Simulation summary

HSE06 hybrid DFT gives the Mg<sub>Al</sub>–S<sub>N</sub> complex in aluminum nitride AlN (in its lowest form at each charge) (remark: not checked against measurements) a formation energy relative to the unstrained crystal at -1.5% hydrostatic volume strain, charge +1, Fermi energy at the valence band edge of 326 meV, a formation energy relative to the unstrained crystal at +1.5% hydrostatic volume strain, charge +1, Fermi energy at the valence band edge of -320 meV, a formation energy at -2% (001) biaxial strain relative to the unstrained crystal, charge state +1, Fermi level at the valence band maximum of 587 meV, a formation energy at +2% (001) biaxial strain relative to the unstrained crystal, charge state +1, Fermi level at the valence band maximum of -605 meV, a change in defect formation energy at -1% strain under uniaxial stress along [100] for charge state +1, most favorable orientation, Fermi level at the VBM of 90 meV and a change in defect formation energy at +1% strain under uniaxial stress along [100] for charge state +1, most favorable orientation, Fermi level at the VBM of -118 meV.